Computed values

Formula; Space group; Case; Method; Remark; Result
SiCl₃I* → SiCl₂I* + Cl* on Co/Si-terminated CoSi₂(110); -; -; rev-vdW-DF2; a lower path, on which other bonds change too, may exist; "stretched Si-Cl bond length in the TS geometry (bond breaking) 2.42 angstrom; absolute value of the transition-state imaginary frequency, frozen slab 182 cm^-1; net Bader charge on the adsorbate in the activated complex -0.48 e; zero-point energy contribution to the forward activation barrier -0.05 eV"
pre-reactive complex for gas-phase ligand exchange between SiH₂(CH₃)₂ and AlH₃ to form SiH₃CH₃ and AlH₂(CH₃); -; singlet; ωB97X-D3(BJ); -; "Si–C separation for the bond that undergoes scission in the reaction 1.86 angstrom; Mayer bond order of the Si–C bond broken in the reaction 1.14; Al–H separation for the bond that undergoes scission in the reaction 1.59 angstrom; Mayer bond order of the Al–H bond broken in the reaction 0.93; Si–H distance (bond formed in the reaction) 3.07 angstrom; Mayer bond order of the new Si–H bond made by the reaction 0.00"
(112̄0) facet of α-AlF₃; -; reaction Al* + 3 F* + 2 HI(g) → Al vacancy + AlFI2(g) + 2 HF(g) at a top Al atom (originally bonded to 5 F), 1.39 nm² cell; ωB97M-V//r2SCAN+rVV10; r2SCAN+rVV10 missed its lab check on which materials etch; net reaction energy per atom removed 4.71 eV
N₂H₄* → NH₂NH* + H* on Ru(101̄5) with 2.4 nm⁻² of preadsorbed N,N'-dimethylacetamidinate; -; 1.69 nm² cell, Me-amd: N,N'-dimethylacetamidinate; RPBE//rev-vdW-DF2; "the barrier may be too high, as the path starts above the reactants' lowest state; the clean surface's cell may differ in width"; coverage-induced shift of the transition-state energy from its clean-surface value, both relative to the gas phase 1.18 eV
ordered Mg₀.₅Zn₀.₅Se; P4̄m2; tungsten interstitial, an ordered alloy, in the growth that favours it most, with chemical potentials relative to the elements of 0 eV for W; r2SCAN+rVV10 with HSE06 band edges; "a lower state may be missing; not checked against measurements"; "defect formation energy of the +2 charge state for EF at the valence band edge 2.20 eV; defect formation energy of the +1 charge state for EF at the valence band edge 3.92 eV; defect formation energy of the 0 charge state for EF at the valence band edge 6.49 eV; defect formation energy of the -1 charge state for EF at the valence band edge 9.29 eV; defect formation energy with EF halfway between the VBM and CBM 5.14 eV"
amorphous phase of In-Ga-Zn-O with 2:1:3 cation stoichiometry; -; "Ga atom (neighbours O at 1.81, 1.86, 1.89 and 1.89 Å; nearest metal Zn at 3.06 Å), defect-free, quenched sample 6"; DFT (r2SCAN); "not checked against measurements; a learned potential made the glass"; initial-state contribution to the Ga 1s binding energy shift from the average over Ga atoms in the defect-free film 0.33 eV
cubic Y2O3; Ia-3; Ge on Y's site next to Si on Y's site, charge 0, on the Y site with 6 O at 2.25 to 2.33 Å and the Y site with 6 O at 2.28 Å; DFT (r2SCAN); such values missed their lab check, which had only other elements; "Y 3d XPS binding energy shift from the pristine host (initial-state approximation, one atom 2.8 Å away from the defect center) 0.13 eV; Y 3d XPS binding energy shift from the pristine host (initial-state approximation, one atom 3.5 Å away from the defect center) 0.43 eV; Y 3d XPS binding energy shift from the pristine host (initial-state approximation, one atom 4.7 Å away from the defect center) -0.04 eV; Y 3d XPS binding energy shift from the pristine host (initial-state approximation, one atom 4.9 Å away from the defect center) -0.08 eV; Y 3d XPS binding energy shift from the pristine host (initial-state approximation, one atom 5.1 Å away from the defect center) 0.48 eV; Y 3d XPS binding energy shift from the pristine host (initial-state approximation, one atom 5.4 Å away from the defect center) -0.02 eV"
substitutional N on an O site near the amorphous SiO₂/amorphous InGaZnO₄ interface; -; 1.3 Å into the amorphous InGaZnO4 from interface 1, at a site bonded to 1 Ga + 2 In; hybrid DFT (HSE06); "one site in one model; the glass itself may hold the carrier; includes a wider rearrangement of the stack; a lower state of another sort isn't counted; not converged with the cell's size; an unsure charge correction; this method missed its lab check; includes rebonding"; mass-weighted distortion ΔQ (+5/0) 42.9 amu^½ Å
the reaction Al(Me-amd)(CH3)2* → Al(Me-amd)(CH3)* + CH3* on Al/Ru-terminated RuAl(110); -; Me-amd: N,N'-dimethylacetamidinate; optB88-vdW//rev-vdW-DF2; the same calculation in rev-vdW-DF2 missed its lab check; "barrier height from the adsorbed reactant to the transition state 0.19 eV; ETS relative to the gas-phase reactant -1.86 eV"
unsupported (101) slab of rutile TiO₂ (space group P42/mnm) containing 6 cation layers; -; 2×1 cell, with 1 × (3 O replaced by 2 N) on each face per 50 Å² cell; r2SCAN+rVV10; not checked against measurements; "⟨M–N⟩ bond length of 3-coordinated surface N atoms 1.89 angstrom; mean net Bader charge of surface N coordinated to 3 metal atoms -1.38 e; ⟨M–O⟩ bond length of 2-coordinated surface O atoms 1.82 angstrom; mean net Bader charge of surface O coordinated to 2 metal atoms -1.08 e; ⟨M–O⟩ bond length of 3-coordinated surface O atoms 1.94 angstrom; mean net Bader charge of surface O coordinated to 3 metal atoms -1.19 e"
SiI₂CH₃* scission to SiICH₃* + I* on Si-terminated ZrSi₂ (021) (axis convention c < a < b); -; -; r2SCAN+rVV10//rev-vdW-DF2; not checked against measurements; reaction energy with each species adsorbed separately -0.92 eV
hydroxylated monoclinic HfO₂(1̄11) surface (2.3 terminal OH/nm², 2.3 bridging OH/nm²); -; "Br atom (in Br3Si; bonded to Si) of reacted SiBr4 (split into Br3Si (on Hf and O) and Br (on Hf)), coverage 0.76 per nm²"; PBEsol ΔSCF on r2SCAN+rVV10 geometries; "not checked against measurements; other products may be lower"; EB(Br 3d5/2) − EB(Br 3d5/2, Br bonded to Si in SiBr₄ gas) -2.60 eV
O diffusion along the Σ11 (113)[1-10] symmetric tilt grain boundary in bcc Mo; -; -; DFT (r2SCAN); this method missed its lab check; "total activation energy for diffusion along [11̄0] 0.66 eV; total activation energy for diffusion along [332̄] 2.78 eV"
β-Si₃N₄; -; zinc interstitial, neutral; hybrid DFT (HSE06); rough, as an atom is too loosely held to be harmonic; "radial force constant kr between Zn and each of its 3 nearest N neighbours 1.0 eV/Å²; radial force constant kr between Zn and each of its 3 nearest Si neighbours 2.6 eV/Å²"
amorphous indium-gallium oxide (1:5 In:Ga); -; "O atom (bonded to 3 Ga; to 1 In and 3 Ga without the defect; 3.42 Å from the defect) at an O vacancy with two H 4.2 and 7.2 Å away (charge +2; as one H on metal and a hydroxyl; the missing O was bonded to 3 Ga; the metals nearest to the vacant site are Ga at 1.9 Å, Ga at 2.2 Å, Ga at 2.3 Å, Ga at 3.0 Å and Ga at 3.0 Å)"; DFT (r2SCAN); "such values missed their lab check; a learned potential made the glass"; "¹⁷O QCC (C_Q) 4.87 MHz; EFG tensor asymmetry 0.09"
C; Fd3̄m; germanium–boron defect pair (Ge_{C}–B_{C}), charge 0, C3v symmetry; HSE06 at r2SCAN's lattice; -; average B–C bond length over 3 bonds to the defect B 1.536 angstrom
hydrolytic cleavage of the silicon–oxygen bond of the SiO₂ model compound Si(OH)₃-OSi(OH)₂F by H2O in an aqueous medium; -; 3 further explicit waters, in pure water, associative path; r2SCAN-D4/SMD//B3LYP-D4; "this method missed its lab check; in ωB97M-V/SMD it lies below a neighboring minimum, so is no barrier from that side"; "TS2 free energy referenced to the free reactants (H-transfer step, T = 25 °C) 58.6 kJ/mol; ΔG(isolated reactants → TS3) at 25 °C with Si-O bond breaking and H transfer in TS3 59.3 kJ/mol"
P_Ru in a-Ru₅₀Ti₅₀; -; mean over sites; RPBE on r2SCAN geometries; "not checked against measurements; a learned potential made the glass"; E_sub with μ_P and μ_Ru set to the bulk elements -1.22 eV
GaN; -; magnesium–iron defect pair (Mg_{Ga}–Fe_{Ga}), charge -1, spin 5/2, about Cs symmetry, nucleus: Ga with 4 N at 1.91 to 1.96 Å, 3.16 Å from the atom with the most spin, mean of 2 alike; PBEsol on HSE06 geometries; the isotropic part lacks core polarization; "gallium-69 contact hyperfine constant 13.0 MHz; anisotropic part (A∥ − a_iso)/2 of the ⁶⁹Ga hyperfine interaction 1.71 MHz"
vitreous As₂Se₃; -; one NO molecule; transition-state theory on r2SCAN+rVV10; "not checked against measurements; a learned potential made the glass; the search can miss sites where the gas takes an electron or reacts; uncertain by an order of magnitude or more; a real film may be far more permeable; in some cells a lower path may be missing, or what the saddle joins is unconfirmed, or the gas is partly an ion, which semilocal DFT favours, or the gas only turns or shifts at the saddle, or the barrier is only a lower bound for its path"; "median log10 gas permeability over 5 cells (mol·m⁻¹·s⁻¹·Pa⁻¹, dilute limit, 25 °C) -23.7; median log10 gas permeability over 5 cells (mol·m⁻¹·s⁻¹·Pa⁻¹, dilute limit, 200 °C) -20.7; median log10 gas permeability over 5 cells (mol·m⁻¹·s⁻¹·Pa⁻¹, dilute limit, 400 °C) -19.1"
acac overlayer on the (100) face of iridium; -; 1.19 nm² cell, acac: acetylacetonate; rev-vdW-DF2; "at best metastable in rev-vdW-DF2; lies above a mixture of thinner and denser layers in rev-vdW-DF2"; "work function for an areal density of 4.2 adsorbates per nm² 4.43 eV; mean net charge per adsorbate from Bader analysis, coverage 4.2 per nm² -0.45 e"
GaP; -; hafnium at the gallium position, in its lowest form at each charge; DD-r2SCAN; not checked against measurements; "lowest principal elastic dipole moment at charge 0 (positive sign: defect expands the lattice) 4.4 eV; second-largest principal component of the elastic dipole tensor for charge state 0 (positive if the defect expands the lattice) 7.8 eV; largest principal value of the elastic dipole tensor in charge state 0 (positive for lattice expansion) 7.8 eV"
gas-phase silylation reaction WO₂Cl₂ + SiHCl₃ → WO₂(SiCl₃)Cl + HCl; -; -; ωB97M-V//ωB97X-D3(BJ); -; "transmission coefficient κ (Eckart tunneling, highest TS, 100 °C) 1.3; transmission coefficient κ (Eckart tunneling, highest TS, 200 °C) 1.2; transmission coefficient κ (Eckart tunneling, highest TS, 300 °C) 1.1; transmission coefficient κ (Eckart tunneling, highest TS, 400 °C) 1.1"
decomposition step of surface-bound cyclic C(O)CH₂CH₂CCHCH₂CH₂CH to cyclic C(O)CCH₂CH₂CHCCH₂CH₂ plus adsorbed H on Pt(111); -; -; RPBE//rev-vdW-DF2; not checked against measurements; reaction energy with each species adsorbed separately 0.09 eV
corundum (Al₂O₃); -; hydrogen–gallium defect pair (Hᵢ–Ga_{Al}), charge 0, spin 1/2, about C3 symmetry, nucleus: Al with 6 O at 1.85 to 1.98 Å, 3.67 Å from the atom with the most spin, mean of 3 alike, the lower in isotropic coupling's size of 2 such; PBEsol on HSE06 geometries; this charge is never the stable one; "²⁷Al quadrupolar coupling constant 2.07 MHz; N↑ − N↓ in the atom's Voronoi cell 0.002 electrons"
isolated slab with 6 metal-atom layers built from bulk P21/c Hf₀.₅Zr₀.₅O₂ in the (1̄11) orientation; -; Hf and Zr in alternate planes, with 2 H2O taken up on each face, doped with 1 Ti for Hf per 44 Å² cell, dopants in the second cation layer at the face with the higher vacuum level before doping; r2SCAN+rVV10; not checked against measurements; E_sol (from rutile TiO₂, releasing m-HfO₂) 0.330 eV per Ti
4H-SiC; -; fluorine–magnesium defect pair (Fᵢ–Mg_{Si}), 4H polytype, charge -1, C1 but nearly Cs symmetry, local vibrational mode: the 4th highest of 6 found about its light atoms, mostly of atoms other than the defect's F and Mg; DFT (r2SCAN); "the structure changed as it relaxed; further local modes may be missing; may lie within the host's longitudinal optical band"; mode frequency (harmonic) 974 cm^-1
amorphous In-Ga-Zn oxide (In:Ga:Zn = 1:2:1); -; "Ga atom (bonded to 5 O; 3.92 Å from the defect) at an O vacancy (charge +2; the missing O was bonded to 1 In and 2 Zn; nearest metals Zn at 2.0 Å, In at 2.0 Å, Zn at 2.1 Å, Ga at 3.5 Å and In at 3.7 Å)"; HSE06 on r2SCAN geometries; "such values missed their lab check; a learned potential made the glass; includes a lasting rearrangement of the glass"; nuclear quadrupole coupling constant C_Q of ⁷¹Ga -12.9 MHz
interfacial Zr in the Al(111)/Ti-TiN(111) coincidence interface (Ti-terminated TiN); -; one solute atom per 0.90 nm², matched at 13:12 surface cells, rotated by 16.1°, TiN strained by -1.7% and -1.7%; DFT (r2SCAN); "not checked against measurements; an idealized interface, with no sites tried inside the TiN; may depend on the cell's size; the fracture surfaces are metastable; the conductor would break within itself first"; surface segregation energy, substitutional solute in bulk Al to the Al fracture surface, negative if bound -0.57 eV
V₂N; P3̄1m; chromium at the vanadium position, rich limits set by the pure elements or spontaneous vacancies, ignoring other compounds; optB86b-vdW on r2SCAN geometries; not checked against measurements; "solution energy of Cr under V-rich conditions, relative to bulk Cr 0.91 eV; solution energy of Cr under N-rich conditions, relative to bulk Cr -0.73 eV"
vacant O site with NH introduced, near the interface of amorphous HfO₂ on amorphous SiO₂; -; 0.3 Å into the amorphous HfO2 from interface 1; hybrid DFT (HSE06); one site in one model; total spin magnetization in charge state -2 0.00 μ_B
unmodified NiAl (110) surface; -; ordered monolayer of the thiol C12H10S (R-SH → RS* + ½ H2, R = biphenyl-4-yl), 4.33 molecules per nm², 2 per cell; optB88-vdW on rev-vdW-DF2 geometries; not checked against measurements; per-molecule reaction energy ΔEr (from the uncoated surface and gaseous reactant, ΔEr < 0 favorable) -2.03 eV